| Formula | Symmetry | Case | Theory | Remark | Result |
|---|---|---|---|---|---|
| β-gallium oxide | C2/m | N_O-H_i pair, O site with Ga coordination number 3 and average bond distance 1.87 Å, supercell moment 0 μB for charge +2, 1 μB for charge +1, metastable atomic arrangement for charge +1 | DD-r2SCAN | a lower electronic state was found; one charge is never the lowest (negative U); the pair isn't bound at some charges; from an extrapolated curve; such barriers missed their lab check, and real ones can be far lower | classical capture barrier from the configuration-coordinate curves (electron capture at charge +2) 0.04 eV; Marcus capture barrier (electron capture at charge +2) 0.01 eV |
| zincblende indium phosphide | F-43m | Ag_In center, M_tot = 1 μ_B at q = -1, M_tot = 0 μ_B at q = -2 | HSE06 hybrid DFT | such barriers missed their lab check, and real ones can be far lower | classical capture barrier from the configuration-coordinate curves (electron capture at charge -1) 0.53 eV; Marcus capture barrier (electron capture at charge -1) 0.66 eV; Marcus capture barrier (hole capture at charge -2) 0.52 eV |
| hexagonal gallium nitride | - | F_N-Mn_Ga pair, M_tot = 4 μ_B at q = +2, M_tot = 5 μ_B at q = +1 | r2SCAN meta-GGA | from an extrapolated curve; such barriers missed their lab check, and real ones can be far lower | classical capture barrier from the configuration-coordinate curves (electron capture at charge +2) 0.47 eV |
| monoclinic ZrO2 | P21/c | Ni on Zr's site, net spin 2 μB at charge +2 and 1 μB at charge +1, in a metastable form at charge +1 | r2SCAN meta-GGA | the same atoms are lower as another defect; one charge would lose its carrier to a band; the host also self-traps holes; from an extrapolated curve; such barriers missed their lab check, and real ones can be far lower | classical capture barrier from the configuration-coordinate curves (hole capture at charge +1) 0.25 eV; Marcus capture barrier (hole capture at charge +1) 0.25 eV |
| ordered Hf0.5Zr0.5O2 | Pc | Sb_Hf center, M_tot = 1 μ_B at q = -4, M_tot = 0 μ_B at q = -5 | HISS | one charge is never the lowest (negative U); the same atoms are lower as another defect; an unsure charge correction; the carrier changes its orbital on the way; such barriers missed their lab check, and real ones can be far lower | classical capture barrier from the configuration-coordinate curves (electron capture at charge -4) 0.02 eV; Marcus capture barrier (electron capture at charge -4) 0.02 eV |
| beta-silicon nitride | - | C_Si-Ge_Si pair, M_tot = 1 μ_B at q = -1, M_tot = 0 μ_B at q = -2 | DD-r2SCAN | from an extrapolated curve; such barriers missed their lab check, and real ones can be far lower | classical capture barrier from the configuration-coordinate curves (hole capture at charge -2) 1.99 eV |
| alpha-alumina | - | Ga_Al-V_O pair, net spin moment: 0 μB for charge +2, 1 μB for charge +1, metastable defect configuration for charge +1 | r2SCAN meta-GGA | one charge is never the lowest (negative U); such barriers missed their lab check, and real ones can be far lower | classical capture barrier from the configuration-coordinate curves (electron capture at charge +2) 1.77 eV; Marcus capture barrier (electron capture at charge +2) 1.57 eV; classical capture barrier from the configuration-coordinate curves (hole capture at charge +1) 0.25 eV; Marcus capture barrier (hole capture at charge +1) 0.22 eV |
| rhombohedral LaAlO3 | R-3c | Cu on Al's site, net spin 1 μB at charge +1 and 2 μB at charge 0 | r2SCAN meta-GGA | from an extrapolated curve; such barriers missed their lab check, and real ones can be far lower | classical capture barrier from the configuration-coordinate curves (hole capture at charge 0) 0.11 eV; Marcus capture barrier (hole capture at charge 0) 0.12 eV |
| monoclinic hafnium oxide | - | W_i center, M_tot = 1 μ_B at q = +3, M_tot = 0 μ_B at q = +2 | HSE06 hybrid DFT | the host also self-traps holes; from an extrapolated curve; such barriers missed their lab check, and real ones can be far lower | classical capture barrier from the configuration-coordinate curves (hole capture at charge +2) 1.50 eV |
| 4H-silicon carbide | P63mc | Al_C center, hexagonal C site, spin moment 1 μB in charge state 0 and 0 μB in charge state -1, metastable in charge state -1 | r2SCAN meta-GGA | the same atoms are lower as another defect; from an extrapolated curve; such barriers missed their lab check, and real ones can be far lower | classical capture barrier from the configuration-coordinate curves (hole capture at charge -1) 1.25 eV |
| wurtzite ZnO | P63mc | In on Zn's site next to a vacancy of Zn, net spin 1 μB at charge 0 and 0 μB at charge -1 | DD-r2SCAN | the carrier changes its orbital on the way; from an extrapolated curve; such barriers missed their lab check, and real ones can be far lower | classical capture barrier from the configuration-coordinate curves (hole capture at charge -1) 0.10 eV |
| rutile titanium dioxide | - | Al_Ti center, M_tot = 1 μ_B at q = 0, M_tot = 0 μ_B at q = -1 | HISS | depends on the cell's size; the host also self-traps holes; from an extrapolated curve; such barriers missed their lab check, and real ones can be far lower | classical capture barrier from the configuration-coordinate curves (hole capture at charge -1) 0.09 eV; Marcus capture barrier (hole capture at charge -1) 0.08 eV |